First-principles data

[PET-OMat-S (machine-learned potential)] HfNb2Si6 [C222, #21]: wavenumber of the lowest-lying optical phonon at the Brillouin zone centre (negative if imaginary) = 109.2 1/cm
[rVV10] PS2 [C2, #5] (remark: without LO-TO splitting): ω_max(Γ) = 469 1/cm
[r2SCAN+SOC] Rb2AcBiS4 [P2/m], at 2 GPa: calculated Eg^dir = 2.031 eV
[r2SCAN+rVV10] Ca4Ru3IrGa2Si2 [Fmm2, #42]: mean density of states in a window of roughly ±0.4 eV centred on EF = 0.472 states/eV per atom